{"formula": "Ca2Ge4La", "sg": "#71", "xc": "r2SCAN", "number of electrons in occupied 5d states per La atom": 2.2, "band center ε_5d − E_F of occupied La states [eV]": -2.29, "number of electrons in occupied 4f states per La atom": 0.2, "band center ε_4f − E_F of occupied La states [eV]": -1.28, "number of electrons in occupied 4s states per Ge atom": 1.5, "band center ε_4s − E_F of occupied Ge states [eV]": -8.80}